DFT results

HSE06 on r2SCAN geometries run on low-density a-InGaZnO₄ model with ρ = 5.24 g·cm⁻³, O atom (bonded to 2 In and 2 Zn; 3.04 Å from the defect) at interstitial H (charge -1; as H on metal; nearest metals Ga at 1.6 Å, In at 2.7 Å, Ga at 2.7 Å, Ga at 2.9 Å and Zn at 2.9 Å) (remark: such values missed their lab check; a learned potential made the glass; usually not the lowest form at this charge) finished: quadrupole coupling C_Q of ¹⁷O = 3.98 MHz
rev-vdW-DF2 run on scission of surface-bound CH₃C into surface-bound CH₃ and a carbon adatom on Rh(211) (remark: not checked against measurements) finished: reaction energy (each species adsorbed separately) = 0.04 eV
r2SCAN+rVV10//rev-vdW-DF2 run on SiBr₂I₂/MoSi₂(101̄1) (hexagonal phase, Si termination) (remark: the same calculation in rev-vdW-DF2 missed its lab check) finished: adsorption energy (negative if bound) = -0.69 eV, formation energy (against HBr(g), SiH4(g), HI(g) and H2(g)) = -3.62 eV
HSE06 (relaxed in HSE06) run on interstitial H in a non-crystalline In-Ga-Zn mixed oxide (In:Ga:Zn = 1:1:2 by moles of metal), structure 3, 162 atoms per cell, E_F = E_C, μ = ½E(H₂) (remark: a learned potential made the glass; not checked against measurements) finished: formation energy at the most stable site (charge +1) = -0.81 eV, formation energy at the most stable site (charge -1, counting only the hydride at -1) = 0.98 eV
r2SCAN+rVV10 run on NF₃ adsorbed at the bare (0001) face of α-Al₂O₃, not dissociated, surface concentration 0.73E14 cm-2 (remark: at best metastable, as a reacted form is lower in r2SCAN+rVV10) finished: net Bader charge on the adsorbate = -0.01 e, vacuum level shift on adsorption = -0.30 eV
HISS run on an O vacancy with added H and OH near the interface of amorphous SiO2 on amorphous InGaZnO4 (model 2), 1.7 Å into the amorphous SiO2 from interface 1 (remark: one site in one model; shallow levels aren't counted; a lower structure may be missing) finished: stable charge across the gap of amorphous InGaZnO4 = 0.00 e
GGA-PBEsol run on NiPdAs (P6̄2m), r2SCAN-relaxed structure finished: product ρλ of resistivity and mean free path (constant mean free path, along a) = 12.6 ×10⁻¹⁶ Ω m², product ρλ of resistivity and mean free path (constant mean free path, along c) = 12.6 ×10⁻¹⁶ Ω m², product ρλ of resistivity and mean free path (constant mean free path, from the conductivity's mean over directions) = 12.6 ×10⁻¹⁶ Ω m²
PBE0-D3(BJ) run on the gas-phase reaction CuCp(CNMe) → CuCp + CNMe, CNMe: methyl isocyanide finished: Cu-C distance to the leaving ligand in the reactant = 1.782 Å, total Wiberg-Mayer bond order to the leaving ligand = 0.72, relaxed force constant of the bond that breaks = 274 N/m, Bader charge on the leaving ligand in the reactant = -0.01 e, electronic dissociation energy to unrelaxed fragments = 231 kJ/mol
a mean-field microkinetic model on rev-vdW-DF2 (worse than guessing on published processes) run on thermal ABC-type ALD of Al₃Ta (A = TaBr₅, B = AlCl₃, C = H₂) on Al-terminated Al₃Ta(110), doses: 10 Pa for 2 s then 100 Pa for 10 s then 100 Pa for 10 s, with 5 s purges (remark: this model missed its lab check; saturation is unsure, as dense layers rebuild the surface; no growth of Al3Ta, with solid Ta3Br7 favoured; that may be false, as this functional puts deposition too far uphill) finished: net Al growth per cycle (200 °C) = 0.00 atoms/nm², net Ta growth per cycle (200 °C) = 0.00 atoms/nm²
RPBE//rev-vdW-DF2 run on on Ni(111), the step BHOC(CH₃)(CHC(CH₃)(O))(a) → acac(a) + BH(a), acac: acetylacetonate finished: activation barrier from the adsorbed reactant = 1.24 eV
HSE06 on r2SCAN geometries run on a-In-Zn-O (cation ratio In:Zn = 1:5), Zn atom (neighbours O at 1.92, 1.92 and 2.04 Å; nearest metal Zn at 2.69 Å; 1.98 Å from the defect) at an O vacancy (charge +1; the missing O was bonded to 1 In and 3 Zn; nearest metals Zn at 2.0 Å, In at 2.0 Å, Zn at 2.3 Å, Zn at 2.4 Å and Zn at 3.6 Å) (remark: a learned potential made the glass; this form is never the stable one in HSE06) finished: net s spin on the atom (in its PAW sphere) = 0.021 electrons, net p spin on the atom (in its PAW sphere) = 0.034 electrons, net d spin on the atom (in its PAW sphere) = 0.009 electrons
r2SCAN+rVV10 run on hydrogenated amorphous silicon carbonitride (SiCN:H) with 21% H (modelled as Si46N32C26H28), reaction Si-N + NH3 → Si-NH2 + H-N of one molecule with one Si-N bond, at one 1.73 Å bond picked as typical, with the attacked Si bonded to 1 H, 2 N and 1 C, and the leaving N to 3 Si at angles of 123° and 126° to the bond (remark: the glass is a bond-switching model; this glass's gap and easiest reactions may be those of defects; the attacked bond doesn't fully break) finished: calculated gap of the cell at Γ (at the transition state) = 1.57 eV, calculated gap of the cell at Γ (in the product) = 1.38 eV
LAK on r2SCAN geometries run on In-Ga-Zn oxide (amorphous, 2:1:2 metal atomic ratio), O atom (bonded to 2 In and 1 Ga; 3.91 Å from the defect) at interstitial H (charge +1; as a hydroxyl; nearest metals Ga at 2.3 Å, Ga at 2.5 Å, Zn at 2.7 Å, Ga at 3.3 Å and In at 3.3 Å) (remark: such values missed their lab check; a learned potential made the glass; includes a lasting rearrangement of the glass) finished: quadrupole coupling C_Q of ¹⁷O = 3.92 MHz
ωB97M-V//ωB97X-D3(BJ) run on gas-phase dissociative electron attachment e⁻ + In(OMe)2 → In(OMe)⁻ + OCH3 (remark: not checked against measurements) finished: thermochemical threshold energy at 0 K = 0.95 eV
PBE0-D3(BJ)/SMD//B3LYP-D4 run on breaking of the Ge-O bond in a cluster model of GeO₂, GeCl(OH)₂-OGeH₃, on reaction with F⁻ in the aqueous phase, explicit solvation by 3 further H2O, 1 mol dm⁻³ etchant, by an associative mechanism (remark: this method missed its lab check) finished: Gibbs energy of the third intermediate relative to the separated reactants (adduct, 25 °C) = 28.8 kJ/mol, Gibbs energy of the fourth transition state relative to the separated reactants (Ge-O breaks, 25 °C) = 38.4 kJ/mol, Gibbs energy of the product complex relative to the separated reactants (25 °C) = -2.7 kJ/mol
optB88-vdW//r2SCAN+rVV10 run on clean W(110), MoCl5 adsorbed on a full inhibitor layer of butyl(dimethylamino)dimethylsilane (bound by SiMe2(nBu)(NMe2) → SiC8H20N* + ½ H2; 2.0 per nm²), 1.48 nm² periodic slab model (remark: not checked against measurements; its electronic state is in doubt; the inhibitors move aside, over an unknown barrier) finished: molecular adsorption energy (negative if bound) = -5.31 eV
LAK + Boltzmann transport run on D513 Ni2Al3(11-20) with a flat, clean surface, 135 Å² surface cell (remark: the same calculation in r2SCAN missed its lab check on pure metals) finished: diffuseness 1 - p of electron scattering (share of drift momentum lost, 0 if specular) = 0.069, added resistivity times thickness per surface of a thick film (averaged over current directions) = 2.18 μΩ cm nm, added resistivity times thickness per surface of a thick film (current along [0001]) = 2.16 μΩ cm nm, added resistivity times thickness per surface of a thick film (current along [1-100]) = 2.20 μΩ cm nm, diffuseness 1 - p of electron scattering (share of drift momentum lost, 0 if specular) (before relaxation) = 0.075, added resistivity times thickness per surface of a thick film (if it were fully diffuse) = 31.60 μΩ cm nm
r2SCAN ΔSCF run on monoclinic HfO₂ (P2₁/c), C–Si defect pair (C_O–Si_Hf), charge -2, on the O site with 4 Hf at 2.14 to 2.25 Å, atom: C with 1 Si at 1.84 Å and 3 Hf at 2.24 to 2.30 Å, part of the defect (remark: such values missed their lab check) finished: core-level C 1s binding-energy shift (relative to interstitial C at charge +4) = -11.63 eV, initial-state part of the C 1s shift (relative to interstitial C at charge +4) = -10.14 eV, final-state (screening) part of the C 1s shift (relative to interstitial C at charge +4) = -1.49 eV
HSE06 run on N on O's site in a stack of orthorhombic Hf0.5Zr0.5O2 between W(001) electrodes with 6.0 more O per nm², 1.3 Å from the outermost atomic plane of the electrode at interface 2, coordinated by 1 Hf and 2 W, 7.5×10¹³ cm⁻² (remark: one site in one model; only its sign was checked against measurements) finished: shift of the electron barrier (positive if the effective work function rises) = 0.05 eV
rev-vdW-DF2 run on the reaction CH3C* → CH3* + C* on Si-terminated NbSi2(10-12) (remark: the surface itself rearranges) finished: C-C distance in the transition state (breaking bond) = 2.08 Å, magnitude of the transition state's imaginary frequency (rigid slab) = 481 cm-1, net Bader charge on the adsorbate in the transition state = -1.58 e, zero-point correction to the forward barrier = -0.10 eV
GGA-PBEsol run on 2-atom Mn cluster on clean Ge(100), p(2×2) asymmetric-dimer reconstruction, lowest-energy isomer located, incl. any surface reaction (remark: the same calculation in r2SCAN+rVV10 missed its lab check; an atom lies within the surface; it reacts with the surface, and a lower structure may well be missing; its magnetic state differs between methods) finished: binding energy per atom against isolated adatoms (positive if bound) = 0.17 eV
r²SCAN run on CsCl-type MgRh, r2SCAN-relaxed structure finished: mean Fermi velocity = 8.17 ×10⁵ m/s
r2SCAN-D4//ωB97X-D3(BJ) run on the gas-phase dissociative ionization e⁻ + Sc(OH) → Sc⁺ + OH + 2 e⁻ (remark: not checked against measurements; an electronic state is unsure) finished: thermochemical threshold energy at 0 K = 11.25 eV
r2SCAN on r2SCAN+rVV10 geometries run on porous OSG (SiCOH) with CH3/Si = 2/3 (Si₂₇C₁₈O₄₅H₅₄ cell), one H2 molecule, at the bottleneck in one periodic cell, closest contact 2.64 Å between H of the gas and H of the glass, opening centred 2.56 Å from the nearest atom of the undisturbed structure (remark: not checked against measurements; the glass is a bond-switching model) finished: barrier to permeation (highest point of the easiest path through the glass, relative to the free gas) = 0.00 eV, barrier to diffusion (highest point of the easiest path through the glass, relative to the lowest site) = 0.03 eV
ωB97M-V//PBE0-D3(BJ) run on the gas-phase reaction AlH3(NEtMe2) + H2O → AlH2(OH)(NEtMe2) + H2 (remark: not checked against measurements) finished: reaction enthalpy at 298 K = -120.3 kJ/mol, Gibbs energy of reaction at 298 K and 1 bar = -111 kJ/mol, Gibbs energy of reaction at 500 K and 1 bar = -105 kJ/mol, Gibbs energy of reaction at 700 K and 1 bar = -101 kJ/mol
r2SCAN+rVV10 run on Si(100)-(2×1), with one H on each dimer atom, after adsorbing 3.4 HCl per nm², 1.18 nm² cell (remark: a rebuilt layer, which a real surface needn't reach) finished: mean Bader charge before the modification (surface Si bonded to 1 H of the added atoms) = 0.51 e, mean Bader charge after the modification (surface Si bonded to 1 H of the added atoms) = 1.21 e, mean length of the intact back bonds to Si before the modification (surface Si bonded to 1 H of the added atoms) = 2.358 Å, mean length of the intact back bonds to Si after the modification (surface Si bonded to 1 H of the added atoms) = 2.335 Å
r²SCAN run on 2H-MoS₂, C–Cl defect pair (C_S–Cl_S), 2H polytype, at the measured lattice, charge -1, C3v symmetry, atom: the defect's C, with 3 Mo as neighbours finished: on-site force constant (stiffest axis, with all other atoms held) = 17.6 eV/Å², on-site force constant (middle axis, with all other atoms held) = 17.1 eV/Å², on-site force constant (softest axis, with all other atoms held) = 14.7 eV/Å²
RPBE//rev-vdW-DF2 run on Ir(111) with adsorbed CHCHCHCCHCO (remark: the same calculation in rev-vdW-DF2 missed its lab check) finished: formation energy (against CH4(g), H2O(g) and H2(g)) = 8.18 eV
r2SCAN-D4/SMD//B3LYP-D4 with no outer waters and a literature proton hydration energy run on the aqueous equilibrium [Ag(NH2OH)(H2O)3]⁺ ⇌ [Ag(NH2OH)(OH)] + 2 H2O + H⁺, ligand, in any protonation state: hydroxylamine (remark: the same calculation in ωB97M-V/SMD missed its lab check; the method's mean absolute error on like measurements is 4.0 log units) finished: pKa at 25 °C = 8.5
r²SCAN run on monoclinic P21/c HfO₂ doped with 6.25% Ti on the cation sites, epitaxially strained to the (001) plane of the polar phase at -3% biaxial strain, in its own lowest-energy orientation, single Hf₃₀Ti₂O₆₄ SQS (remark: not checked against measurements) finished: energy relative to the polar Pca21 film = -60.3 meV per formula unit
B2GP-PLYP-D3(BJ)//ωB97X-D3(BJ) run on gas-phase dissociation ZnMe(OSiMe3) → Zn(OSiMe3) + CH3 (remark: not checked against measurements) finished: bond dissociation energy at 0 K = 3.20 eV
r²SCAN run on Al-doped 3C-SiC (F-43m) with 3.12% of the C sites substituted (1.5×10²¹ cm⁻³), periodically repeated neutral dopants, lattice constants fixed at the undoped r2SCAN values, no SOC (remark: not checked against measurements; the valence band edge is ill-defined) finished: calculated mean energy of the lowest minority-spin impurity band in the gap (above the valence band edge) = 1.00 eV, calculated bottom of the lowest minority-spin impurity band in the gap (above the valence band edge) = 0.86 eV, calculated top of the lowest minority-spin impurity band in the gap (above the valence band edge) = 1.49 eV, filling of the lowest minority-spin impurity band in the gap = 96 %, share on Al of the lowest minority-spin impurity band in the gap = 20 %, share on Al's neighbors of the lowest minority-spin impurity band in the gap = 33 %